Simulation summary

With N12-SX, we obtain for a (112̄0) slab of β-strontium carbodiimide (5.9 Å film) a calculated smallest direct gap of 3.269 eV.
Calculations on the (100) surface of Cd2ZnS2Te [Imm2] (6.2 Å film) with r²SCAN+D4 (remark: doubtful: the cells may differ in a second way, such as a distortion that only some of them made, so their differences needn't come from the stated change) yield a calculated smallest direct gap of 1.901 eV.
Calculations on cobalt arsenide sulfide [Pca2₁] with HSE06 yield a calculated smallest direct gap of 2.191 eV.
With mTASK, we obtain for a nanosheet of NbSeSI₂ [P1̄] (1 layer) a calculated smallest direct gap of 2.165 eV.